According to r2SCAN, Tl substituting for Pb (3-fold site) in Pb3O4 (space group P42/mbc) (1 in 12) has a M_tot per cell of 1 μ_B and a highest spin moment of any atom of 0.137 μ_B.
At the optB86b-vdW level, the Mo_Ti defect (next to 6 Al and 6 Ti) in titanium aluminide (TiAl) (space group Pmma) (1 in 16) shows a density of states N(E) averaged over approximately EF ± 0.4 eV of 0.956 states/eV per atom.
According to PBEsol, LaSO (space group Cmce) has an electron effective mass of 0.63 m0.
At the PBEsol level, SnVO4 (space group I4_1md) shows a K0 of 213 GPa.
At the TM level, the Pd_Mn× defect in Pd6MnHf (space group P4/mmm) (32-atom cell, from the pure elements) (remark: doubtful: it includes the strain energy of another functional's geometry) shows an E_f of 1.0 eV.
At the HSE06 level, the Cd_Te× defect (next to 1 Cd and 3 Zn) in Zn3Cd3S4Te2 (space group Cm) (36-atom cell, from the pure elements) (remark: doubtful: it includes the strain energy of another functional's geometry) shows an E_f of 2.5 eV.
According to r²SCAN+rVV10, a Ni7Ti6(10-11) slab (space group R-3m) (4.0 Å film) has a work function of 4.1 eV.
According to r2SCAN, the (010) surface of In2AlSb3 (space group Imm2) (20.3 Å film) has an electron affinity χ of 3.8 eV.
According to PET-OMAD-S+D3(BJ) (machine-learned potential), In2Zn5Te6Se2 (space group Cm) has a K0 of 44 GPa.
At the HSE06 level, the Be_i× defect in VAgBeO4 (space group I-4) (35-atom cell, from the pure elements) (remark: doubtful: it includes the strain energy of another functional's geometry) shows an E_f of -1.3 eV.
According to r2SCAN, TaHfN2 (space group P-3m1) has a formation energy of -1.2 eV/atom.
According to r²SCAN+D3(BJ), PtSnSSe3 (space group Cm) has a volume of 23 Å³ per atom.
According to HSE06, a (010) film of RuCuO4 (about 9 Å thick ({100} on the underlying tetragonal axes)) has a calculated band gap of 0.0 eV.
At the SCAN0 level, Au3K2CsSb2 (space group R-3m) shows a calculated width of the largest electronic gap close to EF of 2.324 eV and a calculated energy gap between occupied and unoccupied states of 2.324 eV.
At the PBEsol level, an ordered LaPtSb0.5P0.5(11-20) slab (space group P3m1) (4.4 Å film) shows an electron affinity χ of 3.0 eV.
According to PBEsol, the Cr_Ni defect in awaruite (FeNi3) (1 in 24) (remark: doubtful) has a lattice parameter a of 3.492 Å, an average of the 12 shortest interatomic distances from the doping site of 2.474 Å and a relative variation of the volume per atom of 0.267 %.
At the PBEsol level, a (110) film of MnFe2PdNi2 (about 7 Å thick, with Co for the outermost Mn) shows a density of states N(E) averaged over approximately EF ± 0.2 eV of 1.015 states/eV per atom, a spin polarisation near the Fermi level of -65.13 % and a highest spin moment of any atom of 3.249 μ_B.
According to PBEsol, Rh8V (space group I4/mmm) (remark: without LO-TO splitting) has a highest phonon wavenumber at q = 0 (without LO–TO splitting) of 251 cm^-1.
At the PBEsol level, a WZrMn2O8(010) slab (space group Cmmm) (7.0 Å film) (remark: not the ground state) shows an IP of 6.2 eV.
At the PET-OMat-S (machine-learned potential) level, Co7CuAg2 (space group Amm2) shows a formation energy of 0.2 eV/atom.
According to r²SCAN+SOC, the (010) surface of Ta5W (space group Cmmm) (6.9 Å film) has a density of states N(E) averaged over approximately EF ± 0.2 eV of 1.208 states/eV per atom.
At the HSE06+D3(BJ) level, the Br_Te defect (site 4 of 4) in ordered GaTe0.5Se0.125S0.375 (space group Pm) (1 in 8) (remark: doubtful) shows a calculated width of the largest electronic gap close to EF of 1.016 eV.
According to HSE06, the Pb_Al defect (next to 6 Al, 2 Nb and 4 Ti) in Al5NbTi4 (space group Cm) (1 in 15) has an energy of substitution of 1.4 eV.
At the PBEsol level, InBa3O (space group Pm-3m) shows a K0 of 36 GPa.
At the HSE06 level, Zr5C2N3 (space group I4/mmm) shows a density of states N(E) averaged over approximately EF ± 0.4 eV of 0.224 states/eV per atom.
At the PBEsol level, a ZnRh2La2(001) slab (space group C2/c) (7.7 Å film) shows a work function of 3.6 eV.
At the optB88-vdW level, Pd2Te3 (space group R-3c) shows a density of states N(E) averaged over approximately EF ± 0.4 eV of 0.524 states/eV per atom.
At the HSE06 level, Zn2SSe (space group Pm) shows a calculated width of the largest electronic gap close to EF of 2.608 eV and a calculated energy gap between occupied and unoccupied states of 2.608 eV.
At the r2SCAN level, the Rh_i× defect in In5Rh (space group I4/mcm) (24-atom cell) shows a max. displacement of host atoms of 0.148 Å.
According to r²SCAN+rVV10, TaCsP2O8 (space group C2/m) has a formation energy of -2.8 eV/atom.
At the HSE12 level, the (001) surface of La2Ni3Si2 (space group C2/m) (5.9 Å film) shows a density of states N(E) averaged over approximately EF ± 0.2 eV of 0.310 states/eV per atom.
At the HSE06 level, an AlAu3Mn2(110) slab (space group P4mm) (4.8 Å film) (remark: doubtful: it includes the strain energy of another functional's geometry) shows a γ_surf of 0.8 J m-2.